AlN, doped with 10^16.1 cm⁻³ Mg, grown at 1100 °C with anion share 1 and 10^0 bar of hydrogen, annealed at 600 °C by HSE (33% exact exchange) (remark: hydrogen from H2 or its compound with the anion, whichever gives it the lower chemical potential) => E_A − E_V 0.908 eV